W3Ru5B2 (P4/mbm) by r2SCAN+rVV10 -> volume 13 Å³ per atom
NdMnO3 (Pnma), (301) surface by r2SCAN (remark: may be polar) -> surface energy 1.2 J/m²